r²SCAN gives Ru7Rh2Pt (P-6m2) a density of states within about 0.4 eV of the Fermi level of 0.960 states/eV per atom.